Simulation summary

| Crystal | Space group | Case | Functional | Remark | Result |
|---|---|---|---|---|---|
| Ti2SiGe | C2/m | - | DFT-PBEsol | - | atomic volume 15 Å^3/atom |
| Rb2SeBr6 | I4/mmm | - | DFT-PBE | - | atomic volume 36 Å^3/atom |
| B3C6P2N | P1 | - | DFT-PBEsol | - | effective mass of electrons 0.80 m_0 |
| V2MnFe | P4/mmm | (110)-oriented surface, d_slab = 8.0 Å | DFT-PBE | doubtful | density of states within about 0.2 eV of the Fermi energy 0.855 states/eV per atom |